Calculations on V substituting for Ti in K2HTiF7 (P21/m) (1 in 4) with HSE06 yield a calculated maximum gap around the Fermi energy of 3.488 eV, a calculated HOMO-LUMO gap of 3.488 eV, a total magnetic moment per cell of 1 μB and a largest single-site spin moment (m_max) of 0.831 μB.